| formula | symmetry | method | remark | formation energy [eV/atom] |
|---|---|---|---|---|
| monoclinic gold antimonide AuSb | P2₁/m | DFT-LDA | doubtful: it includes the strain energy of another functional's geometry | 0.04 |
| cubic intermetallic Cr₃Sn | Pm3̄n | r2SCAN+rVV10 | - | 0.46 |